| Formula | System | Functional | Remark | Surface segregation energy from an interstitial site in bulk Cu, solute at its most stable site on either fracture surface (negative if bound) [eV] |
|---|---|---|---|---|
| C solute at a Σ17 [001](410) symmetric tilt GB in fcc Cu | one impurity atom per 0.79 nm² | DFT (r2SCAN) | not checked against measurements | -1.05 |